First-principles data

Sr3In2Si4 (C2/m) by r²SCAN → formation energy -0.4 eV/atom